Within r²SCAN+rVV10 with HSE06 band edges, Zr(0001) [P63/mmc]/SrHCl(001) [P4/nmm] (remark: this method failed a lab check: a barrier's change between two metals on one substrate) is found to have a ΦBn of 1.30 eV and a ΦBp of 3.74 eV.
Within r²SCAN+rVV10, Cmce P(010) on Fd-3m C(111) is found to have a minimum interfacial distance of 1.91 Å.
Within r²SCAN+rVV10, LaAsTe(001) [Pnma]/GaAs(100) [F-43m] is found to have a minimum interfacial distance of 2.69 Å.
the junction between In0.1875Al0.125Ga0.6875As and Al0.875Ga0.125As0.8125P0.1875, (001) orientation, at the in-plane lattice constant of GaAs was studied in HSE06+SOC, where its conduction band discontinuity ΔEc (positive if higher in Al0.875Ga0.125As0.8125P0.1875) equals 0.139 eV, its valence band discontinuity ΔEv (positive if higher in In0.1875Al0.125Ga0.6875As) equals 0.580 eV, its calculated band gap Eg of In0.1875Al0.125Ga0.6875As equals 1.23 eV and its calculated band gap Eg of Al0.875Ga0.125As0.8125P0.1875 equals 1.95 eV.
Within r²SCAN+rVV10 with HSE06 band edges, InSe(0001) [R3m] deposited on CaZn2As2(0001) [P-3m1] is found to have a valence band discontinuity ΔEv (positive if higher in InSe) of -1.37 eV and a conduction band discontinuity ΔEc (positive if higher in InSe) of -1.46 eV.
MoO3(100) [Pnma] deposited on KMgH3(110) [Pm-3m] was studied in r²SCAN+rVV10 with HSE06 band edges, where its valence band discontinuity ΔEv (positive if higher in MoO3) equals 0.162 eV and its conduction band discontinuity ΔEc (positive if higher in MoO3) equals -0.251 eV.
Within r²SCAN+rVV10, Zr(10-11) [P63/mmc]/CaS(100) [Fm-3m], fit 2 (remark: this method failed a lab check: work of separation) is found to have a separation work of 1.15 J m⁻².
Within r²SCAN+rVV10 with HSE06 band edges, the 2D heterostructure Mo0.5W0.5Se2/WSTe (remark: this method failed a lab check: barrier for holes) is found to have a valence band discontinuity ΔEv (positive if higher in WSTe) of 0.740 eV.